Simulation summary

A sheet of Sb8Se6Te5S (+3% biaxial strain in its plane) was studied in GGA-PBE (remark: doubtful), where its E_vac − E_CBM equals 4.17 eV.

Within rev-vdW-DF2, a sheet of GeSb2S4 (remark: doubtful) is found to have an E_vac − E_CBM of 5.15 eV.

A two-dimensional crystal of ZnCaCl4 (lattice parameters set to CaCdCl4 values) was studied in HSE06@PBE, where its E_vac − E_CBM equals 3.66 eV.

A two-dimensional crystal of AsP was studied in PBE+D3, where its E_vac − E_CBM equals 3.90 eV.

Within GGA-PBE, a two-dimensional crystal of MoTe4Br (ΔL/L0 = +2% along the in-plane direction orthogonal to a shortest lattice vector, other dimensions clamped) is found to have an E_vac − E_CBM of 3.94 eV.

Within PBEsol+SOC, a two-dimensional crystal of Mo2S3Se (remark: doubtful) is found to have an E_vac − E_CBM of 3.84 eV.

Within HSE06@PBE, a two-dimensional crystal of PbMgO2 (isotropic in-plane strain of +4%) is found to have an E_vac − E_CBM of 2.56 eV.

A sheet of Bi5SbSeTe8 (+0.75% uniaxial strain along a shortest lattice vector) was studied in DFT-LDA, where its E_vac − E_CBM equals 4.76 eV.

Within GGA-PBE, a two-dimensional crystal of BiSbS3 (isotropic in-plane strain of +1.6%) (remark: doubtful) is found to have an E_vac − E_CBM of 5.54 eV.

A two-dimensional crystal of Sb4S3Se3 was studied in PBE+D3 (remark: doubtful), where its E_vac − E_CBM equals 4.56 eV.

Within GGA-PBE, a sheet of In3GaSe3S (-2.4% biaxial strain in its plane) (remark: doubtful) is found to have an E_vac − E_CBM of 3.80 eV.

A two-dimensional crystal of indium monoselenide was studied in PBE+D3(BJ), where its E_vac − E_CBM equals 4.50 eV.

A two-dimensional crystal of BiSb3Se3Te3 (isotropic in-plane strain of +2.4%) was studied in HSE06@PBE (remark: doubtful), where its E_vac − E_CBM equals 4.46 eV.

A two-dimensional crystal of W2HfS3Se3 (isotropic in-plane strain of +1.5%) was studied in GGA-PBE (remark: doubtful), where its E_vac − E_CBM equals 5.38 eV.

A two-dimensional crystal of gallium selenide (lattice parameters set to GaTe values) was studied in rSCAN, where its E_vac − E_CBM equals 5.19 eV.

A two-dimensional crystal of SnGeBi4Te8 (uniaxially strained by +1% along a shortest lattice vector) was studied in HSE06 hybrid DFT, where its E_vac − E_CBM equals 4.23 eV.

Within r2SCAN meta-GGA, a two-dimensional crystal of SbInSeTe2 (remark: doubtful) is found to have an E_vac − E_CBM of 4.31 eV.

A sheet of VSSe was studied in r2SCAN meta-GGA, where its E_vac − E_CBM equals 5.47 eV.

Within r2SCAN meta-GGA, a two-dimensional crystal of hafnium disulfide is found to have an E_vac − E_CBM of 5.05 eV.

Within optB86b-vdW, a sheet of HfZrS2Se2 (+1% biaxial strain in its plane) is found to have an E_vac − E_CBM of 5.27 eV.

Within r2SCAN meta-GGA, a two-dimensional crystal of Sc2SeTe2 is found to have an E_vac − E_CBM of 4.93 eV.

Within r2SCAN meta-GGA, a sheet of W2SeTe3 (remark: doubtful) is found to have an E_vac − E_CBM of 3.67 eV.

Within GGA-PBE, a sheet of CrCl3 is found to have an E_vac − E_CBM of 4.98 eV.

Within HSE06 hybrid DFT, a two-dimensional crystal of Ti2Se3S (isotropic in-plane strain of +3%) is found to have an E_vac − E_CBM of 5.36 eV.

A two-dimensional crystal of ScBCO was studied in r2SCAN meta-GGA (remark: doubtful), where its E_vac − E_CBM equals 3.96 eV.

A two-dimensional crystal of ZrHf2S6 (isotropic in-plane strain of -1%) was studied in GGA-PBEsol, where its E_vac − E_CBM equals 5.30 eV.

A two-dimensional crystal of mercuric bromide was studied in DFT-LDA, where its E_vac − E_CBM equals 4.95 eV.

Within SCAN, a sheet of In3GaTe2Se2 (-2% uniaxial strain in its plane, at right angles to a shortest lattice vector) (remark: doubtful) is found to have an E_vac − E_CBM of 4.26 eV.

Within DFT-LDA, a two-dimensional crystal of BiScSb2Se2Te4 (remark: doubtful) is found to have an E_vac − E_CBM of 4.90 eV.

Within HSE06@PBE, a sheet of SnSb2Te4 (+0.75% biaxial strain in its plane) is found to have an E_vac − E_CBM of 4.25 eV.

A two-dimensional crystal of GaInS2 was studied in GGA-PBE, where its E_vac − E_CBM equals 4.48 eV.

Within r2SCAN meta-GGA, a sheet of Hf3ZrSe8 is found to have an E_vac − E_CBM of 5.03 eV.